Calculated properties

We ran rev-vdW-DF2//r2SCAN+rVV10 on the reaction [C7H17NO2Si]H* + MoO2Cl2 → [C7H17NO2Si]MoO2Cl* + HCl at a full inhibitor layer of (3-aminopropyl)triethoxysilane (bound by APTES + H* → SiC7H18NO2* + C2H6O; 1.4 per nm²) on OH-terminated amorphous SiO2 (4.1 OH nm⁻²) (1.45 nm² cell) (remark: not checked against measurements; one patch of a glass that a learned potential made; the slab has a lower form) and found that its transition-state energy relative to the separated reactants is 0.49 eV, its reaction barrier from the adsorbed state is 1.34 eV, its E(adsorbed products) − E(separated reactants) is 0.02 eV and its energy of the separated products relative to the separated reactants is 0.38 eV.
When the reaction MoCl5 → MoCl5* (between the inhibitors) at a full inhibitor layer of ethanol (bound by EtOH → C2H5O* + ½ H2; 5.7 per nm²) on bare Ru(0001) (1.57 nm² cell) is calculated with r2SCAN+rVV10 (remark: not checked against measurements; the inhibitors move aside, over an unknown barrier; the top may be a constrained point on the way into the layer), the transition-state energy relative to the separated reactants is -1.53 eV.
When the reaction O-H* + Ru(EtCp)(dmpd) → O-Ru(dmpd)* + EtCpH (Ru(EtCp)(dmpd) = (2,4-dimethylpentadienyl)(ethylcyclopentadienyl)ruthenium) on Cu2O(100) with 5.6 bridging OH/nm² (model of native copper oxide) (1.43 nm² cell) is calculated with r2SCAN+rVV10 (remark: this method missed its lab check on barriers; a higher saddle may lie on the way), the transition-state energy relative to the separated reactants is 0.64 eV.
We ran r2SCAN+rVV10 on the reaction Ti-O + H2O → Ti-OH + H-O of one molecule with one Ti-O bond in vitreous SrTiO3 (at one 1.96 Å bond picked for a low product, with the attacked Ti bonded to 5 O, and the leaving O to 2 Ti and 1 Sr at angles of 103° and 121° to the bond) (remark: barely checked against measurements; a learned potential made the glass; other bonds change too; probably about 0.2 eV too low, to judge by coupled cluster on molecules; the search is unsure in glasses with a metal; the attacked bond doesn't fully break) and found that its energy of the transition state with respect to the separated reactants (free molecule and glass) is 0.42 eV and its energy barrier relative to the most stable pre-reaction complex at the bond is 0.46 eV.